Simulation summary

## silicon in Fd-3m, No. 227, Ge substituting for Si at the 30° Shockley partial, Burgers vector 1/6⟨112⟩, line along ⟨110⟩, glide plane (111), core structure: glide set, with its core atoms paired along the line, one defect per 15.4 Å of line
HSE06 on r2SCAN geometries results
remark: the same calculation in r2SCAN missed its lab check
defect–dislocation binding energy for q = 0, positive for attraction: 0.06 eV